{"formula": "HfMoB2", "sg": "Amm2, No. 38", "case": "(111) surface", "xc": "r²SCAN", "surface energy [J/m2]": 2.99}
{"formula": "CsPaTe3", "sg": "P63/mmc", "xc": "HSE", "calculated least direct gap [eV]": 0.27}
{"formula": "Bi2NbBr2", "sg": "I4/mmm", "xc": "GGA-PBE", "energy of formation [eV/atom]": -0.39}
{"formula": "MgVCl4", "sg": "P2/m, No. 10", "xc": "r2SCAN linear response, Monte Carlo", "Néel temperature by linear response [K]": 227}
{"formula": "LuPt2BeSi", "sg": "P4/nmm, No. 129", "xc": "r²SCAN", "volume [Å³/atom]": 15.7}
{"formula": "Rb2SiAs2", "sg": "Ibam, No. 72", "xc": "r²SCAN", "density [g/cm³]": 3.57, "energy above competing phases [meV/atom]": -115, "cohesive energy [eV/atom]": 2.96}
{"formula": "Ni4BeB", "sg": "P4/nbm, No. 125", "xc": "r²SCAN", "density [g/cm³]": 7.96, "energy above competing phases [meV/atom]": 33, "cohesive energy [eV/atom]": 5.05, "states at Fermi level [per eV per atom]": 0.59}
{"formula": "PbFCl-type CaBrF", "sg": "P4/nmm", "xc": "HSE", "calculated least direct gap [eV]": 6.49}
{"formula": "Cu2V2O7", "sg": "C2/m, No. 12", "xc": "constrained RPA (on PBEsol's bands without spin)", "repulsion U in the frontier d bands by constrained RPA [eV]": 2.3, "ratio U/W of the frontier d bands by constrained RPA": 2.53, "ratio of the cost of moving an electron between two ions to its orbitals' spread by hopping": 2.09}
{"formula": "KCuFeSe2", "sg": "P2_1/c, No. 14", "xc": "r²SCAN", "density [g/cm³]": 4.80, "energy above competing phases [meV/atom]": 30, "cohesive energy [eV/atom]": 3.61}
{"formula": "V2SbTe", "sg": "Pmm2, No. 25", "xc": "GGA-PBEsol", "volume [Å³/atom]": 20.2}
{"formula": "SiO2", "sg": "Fdd2, No. 43", "xc": "GGA-PBE", "density [g/cm³]": 2.42, "energy above competing phases [meV/atom]": 17, "cohesive energy [eV/atom]": 6.37, "measured": "SiO2 (hexagonal quartz-like): density = 2.65 g/cm³; SiO2 (phase not stated): cohesive energy = 1861.3 kJ/mol (atomization enthalpy from thermochemical formation enthalpies)"}
{"formula": "TlPbBiF6", "sg": "P3, No. 143", "xc": "G₀W₀@r2SCAN (with r2SCAN's spin-orbit coupling added)", "calculated least direct gap by G0W0 with spin-orbit coupling [eV]": 5.91, "calculated excess of the least direct gap over the band gap by G0W0 with spin-orbit coupling [eV]": 0.00}
{"formula": "Rb5AgO2(CO3)", "sg": "Pmm2, No. 25", "xc": "r²SCAN", "volume [Å³/atom]": 24.5}
{"formula": "ordered Cs0.75Li0.25Pb", "sg": "R3m, No. 160", "xc": "GGA-PBE", "volume [Å³/atom]": 53.1}
{"formula": "SiI3", "sg": "R-3", "xc": "r2SCAN+D4", "density [g/cm³]": 4.00, "energy above competing phases [meV/atom]": -18}
{"formula": "YPt4Al", "sg": "Pmma, No. 51", "xc": "the RPA on formation and cohesion (on PBEsol's orbitals)", "formation energy by the RPA [eV per atom]": -1.04}
{"formula": "Pb2OIBr", "sg": "Cmme", "xc": "r2SCAN+rVV10", "density [g/cm³]": 7.39, "cohesive energy [eV/atom]": 3.44}
{"formula": "UPdAs", "sg": "P-3m1", "xc": "r²SCAN", "density [g/cm³]": 11.11, "energy above competing phases [meV/atom]": 12, "cohesive energy [eV/atom]": 5.05, "states at Fermi level [per eV per atom]": 0.51}
{"formula": "YBe3As3", "sg": "R-3, No. 148", "xc": "r²SCAN", "density [g/cm³]": 4.51, "energy above competing phases [meV/atom]": -18, "cohesive energy [eV/atom]": 4.10}
{"formula": "La3O4", "sg": "P-3m1, No. 164", "xc": "HSE", "band gap by HSE06 [eV]": 0.95}
{"formula": "CdFeMo2O8", "sg": "P2", "xc": "r2SCAN+U", "energy of formation [eV/atom]": -1.83}
{"formula": "CoIrBe2", "sg": "Fm-3m, No. 225", "xc": "r²SCAN", "net moment [μB/atom]": 0.00}
{"formula": "RbCoGe2O6", "sg": "P-31m", "xc": "r2SCAN+rVV10", "calculated band gap [eV]": 2.44}
{"formula": "Cs4CuO4", "sg": "P-43m, No. 215", "xc": "r²SCAN", "calculated least direct gap [eV]": 1.17}
{"formula": "ordered Na0.5Li0.5LuO2", "sg": "P2/c, No. 13", "xc": "HSE", "calculated least direct gap [eV]": 5.64, "density [g/cm³]": 7.43, "energy above competing phases [meV/atom]": 10}
{"formula": "TcRhGeAs", "sg": "P21/m", "xc": "r²SCAN", "volume [Å³/atom]": 15.3}
{"formula": "LiInH4", "sg": "I-4", "xc": "HSE", "calculated least direct gap [eV]": 6.35}
{"formula": "BaPbF6", "sg": "R-3, No. 148", "xc": "r²SCAN", "net moment [μB/atom]": 0.00}
{"formula": "Ca2Pd2Ge", "sg": "Fdd2, No. 43", "xc": "r²SCAN", "density [g/cm³]": 5.68, "states at Fermi level [per eV per atom]": 0.22}
{"formula": "Na2NiMnO4", "sg": "Imma, No. 74", "xc": "r²SCAN", "volume [Å³/atom]": 9.8}
{"formula": "LiAcS2", "sg": "R-3m, No. 166", "xc": "DD-r2SCANH with spin-orbit coupling", "calculated band gap [eV]": 3.88}